First-principles data

orthorhombic Er2PdGe6 [No. 38]; r²SCAN; D_calc: 8.29 g/cm^3; DOS(EF): 0.22 per eV per atom
monoclinic Ho(NO3)3 [No. 14]; r2SCAN, of the electrons alone, at long wavelengths; optical anisotropy Δn: 0.037; refractive index (RI): 1.610
NASICON-type RbSn2(PO4)3; r²SCAN; D_calc: 4.17 g/cm^3; E_compound − E_competing phases: -36 meV atom⁻¹; cohesive energy: 5.15 eV atom⁻¹; vs expt.: density = 4.187 g/cm³ (NASICON type, single crystal, 298 K, X-ray density, single-crystal X-ray diffraction)
orthorhombic K2Pd3Te4 [No. 69]; r2SCAN+rVV10; ΔHf: -0.68 eV atom⁻¹
ScZrHg [I4mm]; GGA-PBE; total magnetic moment per atom: 0.00 μ_B/atom
trigonal SnAsBr [No. 156], start: r²SCAN; GW (G₀W₀@r2SCAN); theoretical bandgap energy: 2.17 eV
monoclinic Sr3Mn4Hg2P6 [No. 12]; r2SCAN+rVV10; site magnetic moment (max.): 3.78 μ_B; saturation magnetization: 0.00 T; energy advantage of parallel spin alignment over the best alternative arrangement: -368 meV per magnetic atom
KMo3S3 [P63/m], wavelength: 633, thickness: 10; r2SCAN+rVV10; minimum plasma energy over polarizations: 0.04 eV; photon-energy span of the optically clear window above the lowest-lying plasmon mode: 1.19 eV; R(633 nm): 34 %; −ε1/ε2 at 633 nm: 0.00; perceptual lightness L*: 67; a*: 0.00
SrAc2Te3S3 [Pmmn]; r2SCAN+rVV10; theoretical bandgap energy: 0.00 eV
Al2SnO4 [Ama2]; r2SCAN+rVV10; total magnetic moment per atom: 0.00 μ_B/atom
monoclinic LiWO3(OH)·H2O [No. 7]; r2SCAN+rVV10; D_calc: 4.51 g/cm^3; E_compound − E_competing phases: 37 meV atom⁻¹; cohesive energy: 4.89 eV atom⁻¹
hexagonal calcium monophosphide [No. 189]; HSE06; theoretical bandgap energy: 1.00 eV
cubic K2CaMgF6 [No. 225]; r²SCAN; volume per atom: 14.7 Å^3/atom
tetragonal zirconium silicon sulfide [No. 139]; PBEsol with the coupling to phonons; Sommerfeld coefficient: 3.16 mJ/(mol K²)
monoclinic Y2TiGeO7 [No. 8]; r²SCAN; volume per atom: 14.4 Å^3/atom
CuHg2SbF6 [P-31m]; r2SCAN+rVV10, for the best-conducting or the mean polarisation; photon energy at which the imaginary part of the interband dielectric function reaches 1 (highest-conductivity polarization or polarization average): 0.60 eV; lowest plasmon energy (best-conducting or mean polarization): 4.01 eV
tetragonal Li2MgSiTe4 [No. 82]; r²SCAN; total magnetic moment per atom: 0.00 μ_B/atom
trigonal Ti4Au2C2N [No. 164]; r²SCAN; frequency of the lowest-lying optical mode: 47 1/cm; highest zone-centre vibrational wavenumber excluding the longitudinal-optical (LO) shift: 653 1/cm; root-mean-square vibrational frequency: 362 1/cm
trigonal Ti4Tc2C5 [No. 164]; r²SCAN; D_calc: 6.46 g/cm^3; cohesive energy: 7.04 eV atom⁻¹; DOS(EF): 0.271 per eV per atom
trigonal palladium thiophosphate [No. 164]; HSE06+D3; ΔHf: -0.38 eV atom⁻¹
orthorhombic Ba2BiSb2 [No. 71]; r2SCAN+rVV10, from the Fermi surface; mean free-carrier plasma frequency ωpl: 3.70 eV
Li9Y [R-3m]; r²SCAN; volume per atom: 23.5 Å^3/atom
tetragonal BeAl2Te4 [No. 121]; r2SCAN+rVV10; total magnetic moment per atom: 0.00 μ_B/atom
trigonal Li2SnTe2 [No. 164]; r2SCAN+rVV10; min ω_opt(Γ): 25 1/cm; highest optical phonon frequency for q → 0 including the nonanalytic term: 347 1/cm